First-principles data

At the vdW-DF-cx level, BiS4Sb (Cmc21) shows an atomic volume of 23.4 Å3/atom.

According to DFT (PBEsol), AsNi6Se2 (P-62m) has a ΔHf of -0.14 eV per atom.

According to r2SCAN meta-GGA, a neutral O vacancy in Pd2Sc2O7 (Fd-3m) (O-rich) has a formation energy of 1.89 eV.

According to r2SCAN meta-GGA, the α-Fe6Ga5(001) surface has a γ_surf of 1.62 J m⁻².

At the r2SCAN+rVV10 level, AlMg4Na (P-6m2) shows a net spin moment of 0.00 μB per atom.

According to HSE06, as a correction to r2SCAN+rVV10, the (001) surface of Mg3CdS4 (I4/mmm) (against: water) has a HSE06 depth of the valence band maximum below the vacuum level of 5.37 eV and a depth of the HSE06 conduction band minimum below the vacuum level of 3.42 eV.

According to r2SCAN meta-GGA, La3O7V2 (C2/m) has a rigidity modulus of 72 GPa and a modulus of elasticity in tension of 187 GPa.

According to HSE06 hybrid DFT, AgAsS (Pnma) has a computed bandgap of 0.60 eV.

According to r2SCAN+rVV10, Br2Sr3Te2 (I213) has a B0 of 20 GPa.

According to r2SCAN+U with 2 eV on Cr, the (101) surface of Sr3CrO5 (P4/ncc) (on: anion, u: Cr 2) has an adsorption energy of atomic hydrogen on a surface anion of -1.32 eV.

At the r2SCAN meta-GGA level, AuCu4Sc (F-43m) shows a net spin moment of 0.00 μB per atom.

At the vdW-DF-cx level, Hg2Cd (R3m) shows a density of 12.43 g/cc and a DOS(EF) of 0.303 per eV per atom.

According to r2SCAN meta-GGA, Hf3NSi3Ta2 (P63/mcm) has a ΔHf of -1.08 eV per atom.

According to r2SCAN meta-GGA, KHf4Ta5C8Sb2 (R-3m) has a rigidity modulus of 72 GPa and a modulus of elasticity in tension of 189 GPa.

At the r2SCAN meta-GGA level, LiPt2Zn (Fm-3m) shows an atomic volume of 13.3 Å3/atom.

At the r2SCAN meta-GGA level, AlAu2GaInSn (P-4m2) shows a density of 9.42 g/cc, a decomposition energy ΔEd (compound minus competing phases) of 35 meV atom⁻¹, a cohesive energy (E_coh) of 3.40 eV per atom and a DOS(EF) of 0.26 per eV per atom.

At the r2SCAN meta-GGA level, CsTh2TeSe2 (P-3m1) shows a rigidity modulus of 16 GPa and a modulus of elasticity in tension of 44 GPa.

According to r2SCAN meta-GGA, K2Y4(CN2)7 (C2/m) has a ΔHf of -0.86 eV per atom.

At the r2SCAN meta-GGA level, Rb2Ba6CuTa3Nb6O30 (P2/m) shows a density of 5.92 g/cc, a decomposition energy ΔEd (compound minus competing phases) of 22 meV atom⁻¹ and a cohesive energy (E_coh) of 6.46 eV per atom.

At the r2SCAN+rVV10 level, BiMg7AlTe7 (R3m) shows a B0 of 38 GPa.

According to r2SCAN meta-GGA, Ir2RhS4 (C2/m) has a net spin moment of 0.00 μB per atom.

At the r2SCAN+rVV10 level, HoO4Sb (P-1) shows an energy of the next band above the CBM at the same k-point, relative to the CBM of 1.82 eV, a closest approach in energy of the top valence band to the next lower band around the VBM of 0.11 eV, a mh* along the lightest direction of 8.15 m_e, a mh* along the heaviest direction of 20.83 m_e, a splitting between the spin-up and spin-down valence band maxima of 0.00 eV and an energy separation between the highest and second-highest valence bands at the VBM k-point of 0.16 eV.

At the r2SCAN meta-GGA level, H2LaNa3O2 (Pmma) shows a rigidity modulus of 26 GPa and a modulus of elasticity in tension of 65 GPa.

At the r2SCAN meta-GGA level, the inverse perovskite BaF3Li(110) surface shows a γ_surf of 0.66 J m⁻².